Computed values

With r²SCAN+SOC, we obtain for Hf4Cu4Ge2Si2Bi3Sb [Fmm2] a density of states within about 0.4 eV of the Fermi level of 0.234 states/eV per atom.
With BLYP, we obtain for neutral Sb_Ir (next to 6 La and 3 Sb) in LaIrSb [P31m] (cell size N_atoms = 27) a density of states within about 0.4 eV of the Fermi level of 0.479 states/eV per atom.
With TPSS, we obtain for Cu substituting for Ag in SrAg2Si2 [I4/mmm] (25% Cu) a density of states within about 0.4 eV of the Fermi level of 0.322 states/eV per atom.
With DFT-PBEsol, we obtain for Pb substituting for In (site 2 of 2) in Sc12ZnIn3 [P4/mmm] (1 in 6) a density of states within about 0.4 eV of the Fermi level of 1.423 states/eV per atom.
Calculations on Zr substituting for Y in YPtCuGa2 [P4/nmm] (1 in 6) with DFT-PBEsol (remark: doubtful: it relaxed to a cell whose proportions differ from the given one's by over 8%) yield a density of states within about 0.4 eV of the Fermi level of 0.531 states/eV per atom.
Calculations on a neutral Ti-on-Ta antisite in HfTi2TaN4 [Pmm2] (32-atom cell) with WC yield a density of states within about 0.4 eV of the Fermi level of 0.400 states/eV per atom.
Calculations on MoN [P6_3/mmc] with r²SCAN+SOC yield a density of states within about 0.4 eV of the Fermi level of 0.400 states/eV per atom.
Calculations on SrMg4AgZn2 [R-3m] with BLYP yield a density of states within about 0.4 eV of the Fermi level of 0.427 states/eV per atom.
Calculations on Mg3Y3PtCuZn [P3] with DFT-PBEsol yield a density of states within about 0.4 eV of the Fermi level of 0.777 states/eV per atom.
With HSE12, we obtain for Pt_Au (next to 6 Bi and 2 Cu) in Au2Cu4Sn3Bi3 [P3m1] (1-in-6 replacement) a density of states within about 0.4 eV of the Fermi level of 0.356 states/eV per atom.
With hybrid DFT (HSE06), we obtain for Mo_Ta (3-fold site) in Ta3InB2 [P6_3/mmc] (1-in-18 replacement) a density of states within about 0.4 eV of the Fermi level of 0.234 states/eV per atom.
With DFT (r2SCAN), we obtain for Sb_As (site 2 of 2) in Y4SiAs2Se [I-4m2] (1-in-8 replacement) a density of states within about 0.4 eV of the Fermi level of 0.157 states/eV per atom.
With DFT-PBEsol, we obtain for Ta_Sc in CaScTiPt2 [I-4m2] (1-in-5 replacement) a density of states within about 0.4 eV of the Fermi level of 0.724 states/eV per atom.
Calculations on GeS [Amm2] with rev-vdW-DF2 yield a density of states within about 0.4 eV of the Fermi level of 0.078 states/eV per atom.
Calculations on V4MoPt5 [P4/mmm] with M06-SX yield a density of states within about 0.4 eV of the Fermi level of 0.346 states/eV per atom.
With HSE03, we obtain for Sb_Ge (site 4 of 5) in ordered Ge2.5Si1.5C3 [Cm] (1-in-15 replacement) a density of states within about 0.4 eV of the Fermi level of 0.126 states/eV per atom.
With r²SCAN+SOC, we obtain for Zr_Hf in Ti3HfCN3 [Pm-3m] (1-in-4 replacement) a density of states within about 0.4 eV of the Fermi level of 0.373 states/eV per atom.
Calculations on Cu3Au-type NbIr3 with DFT (r2SCAN) yield a density of states within about 0.4 eV of the Fermi level of 0.390 states/eV per atom.
With r²SCAN+SOC, we obtain for LaYAl2 [Fm-3m] a density of states within about 0.4 eV of the Fermi level of 0.391 states/eV per atom.
Calculations on neutral v_C (site 1 of 4) in ordered Ge0.75Si0.25C [Pm] (cell size N_atoms = 32) with optB88-vdW yield a density of states within about 0.4 eV of the Fermi level of 0.278 states/eV per atom.
Calculations on neutral Ba_i in Ba2CuGa7 [P4mm] (cell size N_atoms = 30) with r²SCAN+SOC yield a density of states within about 0.4 eV of the Fermi level of 0.316 states/eV per atom.
With hybrid DFT (HSE06), we obtain for Al substituting for Ga (site 2 of 3) in Ca2Pd3AuGa4 [C222] (1 in 12) (remark: doubtful: the cells may differ in a second way, such as a distortion that only some of them made, so their differences needn't come from the stated change) a density of states within about 0.4 eV of the Fermi level of 0.385 states/eV per atom.
Calculations on RhCoAl2 [Fm-3m] with DFT (r2SCAN) yield a density of states within about 0.4 eV of the Fermi level of 0.366 states/eV per atom.
With hybrid DFT (HSE06), we obtain for Ga_Ge in ScRu2Ge2 [I4/mmm] (25% Ga doping) a density of states within about 0.4 eV of the Fermi level of 0.313 states/eV per atom.